Simulation summary

| crystal | symmetry | functional | plasma frequency of the Drude term [eV] |
|---|---|---|---|
| SrY₅P₂S₄ | P3̄m1 | r²SCAN, from the optical spectrum | 4.16 |
| BaPd₂Al₂ | P4/nmm | r²SCAN, from the optical spectrum | 4.74 |
| LaPt2O4 | P42/mmc | r²SCAN, from the optical spectrum | 3.15 |
| Lu₂ZrN₃ | P3̄m1 | r²SCAN, from the optical spectrum | 4.77 |